First-principles data

Calculations on Nb4InAlC2 [P-6m2] with r2SCAN yield an enthalpy of formation of -0.56 eV per atom.
With r2SCAN, we obtain for K2Zn3S4 [Ibam] an enthalpy of formation of -1.15 eV per atom.
With r2SCAN, we obtain for Zn$_2$Ag$_2$La [I4/mmm] an enthalpy of formation of -0.23 eV per atom.
With r2SCAN+rVV10, we obtain for Ga$_2$Rb$_2$As$_2$O [C2/m] an enthalpy of formation of -1.01 eV per atom.
Calculations on Pt$_8$MgSr$_3$ [R3m] with r2SCAN yield an enthalpy of formation of -0.86 eV per atom.
With r2SCAN, we obtain for AgPt$_9$Rh$_2$ [P4/mmm] an enthalpy of formation of -0.01 eV per atom.
With r2SCAN, we obtain for Y3Pt12Sb [P4/mmm] an enthalpy of formation of -0.84 eV per atom.
With r2SCAN+rVV10, we obtain for Mo$_6$PdTe$_6$ [C2] an enthalpy of formation of -0.24 eV per atom.
With r2SCAN, we obtain for Pd$_4$YGe$_2$ [P4$_2$/mnm] an enthalpy of formation of -0.74 eV per atom.
With r2SCAN+rVV10, we obtain for Rb11O5Br [C2/m] an enthalpy of formation of -1.16 eV per atom.
With r2SCAN, we obtain for Al$_3$Zn$_4$MgBa$_2$ [P$\bar{4}$m2] an enthalpy of formation of -0.23 eV per atom.
Calculations on K5CuPoO2 [P4/mmm] with r2SCAN+rVV10 yield an enthalpy of formation of -1.19 eV per atom.